Calculated properties

TASK predicts that SrCd3C4N8 (R-3m) has a mean electron effective mass of 0.60 m_e.
DFT-PBEsol gives Pb₂ZrTiO₆ (Cm) (remark: doubtful) a mean electron effective mass of 0.71 m_e.
DFT-r2SCAN predicts that RbClF (I4/mmm) has a mean electron effective mass of 1.77 m_e.
OFR2 predicts that BeGa2SiN4 (I-42m) has a mean electron effective mass of 0.32 m_e.
DFT-PBEsol predicts that Mg3HfTi2N6 (C2/m) (remark: doubtful) has a mean electron effective mass of 0.39 m_e.
rVV10 predicts that Hf₂ZrS₄Se₂ (P3m1) has a mean electron effective mass of 0.59 m_e.
DFT-r2SCAN gives Mg₂FeH₆ (Fm3̄m) (P = 10 GPa) a mean electron effective mass of 0.93 m_e.
DFT-r2SCAN gives Bi2Sb4O8Se (P-1) a mean electron effective mass of 0.61 m_e.
DFT (LDA) predicts that AgCuAl₂S₄ (I4̄2m) has a mean electron effective mass of 0.21 m_e.
DFT-PBEsol gives Ca₂Zn₃S₅ (R3m) a mean electron effective mass of 0.22 m_e.
HISS gives In₂PbGeI₄Br₂ (Cm) a mean electron effective mass of 0.45 m_e.
DFT-PBEsol predicts that ScHfNbO₆ (P3̄1c) (remark: doubtful) has a mean electron effective mass of 1.48 m_e.
DFT-r2SCAN gives CsLi₂P (Pmmn) a mean electron effective mass of 0.32 m_e.
DFT-HSE06 predicts that Cu₂CdGeS₄ (I4̄2m) has a mean electron effective mass of 0.18 m_e.
vdW-DF2 predicts that Sr₂In₂Si₂PN₅ (P1) has a mean electron effective mass of 0.33 m_e.
DFT-PBEsol gives KCdSbBr₃Cl₃ (P1) (remark: doubtful) a mean electron effective mass of 0.94 m_e.
DFT-PBEsol gives Mg₅OSe₄ (I4̄m2) a mean electron effective mass of 0.19 m_e.
r²SCAN+D3(BJ) predicts that CaY2F8 (C2/m) has a mean electron effective mass of 0.65 m_e.
TPSS gives Na₈Se₃S (Pm3̄m) a mean electron effective mass of 0.26 m_e.
DFT-PBEsol gives Al₃AsSb₂ (Imm2) a mean electron effective mass of 0.35 m_e.
DFT-r2SCAN gives SrCuP (F4̄3m) a mean electron effective mass of 0.11 m_e.
DFT (LDA) predicts that AgZn₂AlO₄ (I4̄2m) (remark: doubtful: the gap is so narrow that the bands may be inverted) has a mean electron effective mass of 0.22 m_e.
MS0 gives HfSnS2Se2 (Imm2) a mean electron effective mass of 0.17 m_e.
DFT-PBEsol gives NaLiZrSe₃ (C2/m) a mean electron effective mass of 0.56 m_e.